With PBE+D3(BJ), we obtain for rhombohedral LuAuH₂F₂ [R3m] (remark: doubtful) a mean nearest-neighbour distance of 2.014 Å.
Calculations on trigonal CaAl₂Ge₂ [P3̄m1] (on the lattice of CaAl2Si2) with PBEsol yield a mean nearest-neighbour distance of 2.609 Å and an avg. NN distance at the Ge site (4 neighbors) of 2.540 Å.